Q: What does hybrid DFT (HSE06) give for the N self-interstitial complexed with a substitutional B impurity at the Ga site in wurtzite GaN (P6_3mc) (charge +2, spin 1/2, about Cs symmetry, nucleus: N with 1 B at 1.47 Å and 3 Ga at 1.98 to 2.12 Å, 2.41 Å from the atom with the most spin)?
A: The isotropic hyperfine parameter A_iso of ¹⁴N is 6.42 MHz, the axial part b of the ¹⁴N hyperfine interaction (A∥ = a_iso + 2b) is 1.43 MHz, the ¹⁴N nuclear quadrupole coupling constant is -1.21 MHz, the asymmetry of the EFG tensor is 0.04, the spin-up minus spin-down electron count in the atom's Voronoi cell is 0.025 electrons and the s contribution to the site's PAW-sphere spin magnetisation is 0.002 electrons.

Q: What does DD-PBE0 on HSE06 geometries give for antisite N on the Al sublattice in w-AlN (charge +1, spin 1/2, about Cs symmetry, nucleus: N with 3 Al at 1.81 to 1.82 Å, 2.53 Å from the atom with the most spin)?
A: The isotropic hyperfine parameter A_iso of ¹⁴N is 13.2 MHz, the axial part b of the ¹⁴N hyperfine interaction (A∥ = a_iso + 2b) is 4.83 MHz, the ¹⁴N nuclear quadrupole coupling constant is -0.23 MHz and the spin-up minus spin-down electron count in the atom's Voronoi cell is 0.096 electrons.

Q: What does hybrid DFT (HSE06) give for the Si self-interstitial in β-Si3N4 (charge -3, spin 1/2, about C3h symmetry, nucleus: N with 3 Si at 1.73 to 1.82 Å, 2.73 Å from the atom with the most spin, mean of 3 alike)?
A: The isotropic hyperfine parameter A_iso of ¹⁴N is -0.31 MHz, the axial part b of the ¹⁴N hyperfine interaction (A∥ = a_iso + 2b) is 0.26 MHz, the ¹⁴N nuclear quadrupole coupling constant is -2.44 MHz, the asymmetry of the EFG tensor is 0.24, the spin-up minus spin-down electron count in the atom's Voronoi cell is 0.006 electrons and the p-orbital spin population in the atom's PAW sphere is 0.001 electrons.